{"formula": "BaTaO3", "sg": "No. 221", "xc": "DFT-PBEsol", "remark": "doubtful", "density of states within about 0.4 eV of the Fermi level [states/eV per atom]": 0.259}
{"formula": "Cs2PtC2(11-20) slab", "sg": "No. 164", "case": "11.5 Å film", "xc": "DFT (LDA)", "electron affinity [eV]": 1.40}
{"formula": "Cd2ZnS2Se", "sg": "No. 8", "xc": "Stillinger-Weber (force field)", "volume [Å³ per atom]": 24.0}
{"formula": "SnGeSeS", "sg": "No. 6", "xc": "rVV10", "calculated band gap [eV]": 0.66}
{"formula": "ordered Sn0.25Ge0.125Si0.625", "sg": "No. 1", "xc": "PET-OMAD-S (machine-learned potential)", "longitudinal speed of sound in a polycrystal [km/s]": 5.372, "transverse speed of sound in a polycrystal [km/s]": 2.978, "elastic Debye temperature [K]": 344.7}
{"formula": "MoN(10-10) slab", "sg": "No. 194", "case": "12.3 Å film", "xc": "DFT-r2SCAN", "density of states within about 0.2 eV of the Fermi level [states/eV per atom]": 0.509}
{"formula": "Be4CuZn", "sg": "No. 216", "xc": "DFT-PBEsol", "energy of formation [eV per atom]": -0.09}
{"formula": "Fe(111) slab", "sg": "No. 225", "case": "9.8 Å film", "observed": "Fe (Im-3m): work function 4.3 eV (single crystal, (111) face)", "xc": "DFT-PBE", "remark": "doubtful", "work function [eV]": 4.53}